Simulation summary

| crystal | space group | functional | ΔE$_f$ [eV atom⁻¹] |
|---|---|---|---|
| orthorhombic Er$_3$Rh$_3$Ga$_8$ | Immm, #71 | DFT-r2SCAN | -0.78 |
| monoclinic Ba$_4$PtAg$_2$ | C2/m, #12 | DFT-r2SCAN | -0.44 |